First-principles data

compound, symmetry, method, result
monoclinic BiIn3Se, "P21/m, monoclinic", r²SCAN+rVV10, nearest-neighbour bond length d(In–Se) 2.77 Å; nearest-neighbour In–In distance 2.81 Å; nearest-neighbour bond length d(In–Bi) 2.95 Å
orthorhombic ordered Ba0.7Ca0.3, "Amm2, orthorhombic", DFT-r2SCAN, nearest-neighbour Ba–Ba distance 4.12 Å; nearest-neighbour bond length d(Ba–Ca) 4.12 Å; nearest-neighbour Ca–Ca distance 4.13 Å
Ba6AgIn, I4/mmm, DFT-r2SCAN, nearest-neighbour bond length d(Ba–Ag) 3.59 Å; nearest-neighbour bond length d(Ba–In) 3.59 Å; nearest-neighbour Ba–Ba distance 3.93 Å
Fe2P-type Pt2Ge, P-62m, DFT-r2SCAN, nearest-neighbour bond length d(Pt–Ge) 2.43 Å
rhombohedral Br6GeHgRb2, "R-3, rhombohedral", r²SCAN+rVV10, nearest-neighbour bond length d(Ge–Br) 2.74 Å; nearest-neighbour bond length d(Hg–Br) 2.79 Å; nearest-neighbour bond length d(Rb–Br) 3.47 Å
Sr2SeS, R3m, r²SCAN+rVV10, nearest-neighbour bond length d(Sr–S) 3.01 Å; nearest-neighbour bond length d(Sr–Se) 3.11 Å
tetragonal Ag3F8K2, "P4/mmm, tetragonal", DFT-r2SCAN, nearest-neighbour bond length d(Ag–F) 2.08 Å; nearest-neighbour bond length d(K–F) 2.85 Å
K2NbCl4F2, C2/m, r²SCAN+rVV10, nearest-neighbour bond length d(Nb–F) 1.91 Å; nearest-neighbour bond length d(Nb–Cl) 2.45 Å; nearest-neighbour bond length d(K–F) 2.95 Å
orthorhombic Br2CrO, "Immm, orthorhombic", r²SCAN+U+rVV10, nearest-neighbour bond length d(Cr–O) 1.79 Å; nearest-neighbour bond length d(Cr–Br) 2.52 Å
cubic Cs9O3Tl4, "I23, cubic", DFT-r2SCAN, nearest-neighbour bond length d(Cs–O) 2.85 Å; nearest-neighbour Tl–Tl distance 3.15 Å
TcIBr3, Cc, r²SCAN+rVV10, nearest-neighbour bond length d(Tc–Br) 2.41 Å; nearest-neighbour bond length d(Tc–I) 2.59 Å
tetragonal CaCl2I2K2, "I4/mmm, tetragonal", r²SCAN+rVV10, nearest-neighbour bond length d(Ca–Cl) 2.64 Å; nearest-neighbour bond length d(Ca–I) 3.09 Å; nearest-neighbour bond length d(K–I) 3.50 Å